Computed values

At the DFT (LDA) level, epsilon-HfH2 [I4/mmm] (+0.8% biaxial strain in the (001) plane) shows a ρλ figure of merit for basal-plane transport of 19.27 10⁻¹⁶ Ω m², a ρλ along the c-axis of 17.79 10⁻¹⁶ Ω m², a ΔE vs. the undeformed cell of 0.673 meV atom⁻¹ and an average of the two in-plane principal stresses (tension taken as positive) of 1.675 GPa. According to DFT-PBE, α-Hf has a ρλ figure of merit for basal-plane transport of 15.08 10⁻¹⁶ Ω m² and a ρλ along the c-axis of 11.33 10⁻¹⁶ Ω m².